Simulation summary

Task: estimate the GGA-PBEsol result for tin dioxide [P3$_{1}$21] (remark: doubtful: it includes the strain energy of another functional's geometry).
Answer: energy difference ΔE with respect to the P6222 phase -81.99 meV atom⁻¹

Task: estimate the non-SCC DFTB (tight binding) result for silica [I4$_{1}$/amd].
Answer: energy difference ΔE with respect to the P6222 phase 309.4 meV atom⁻¹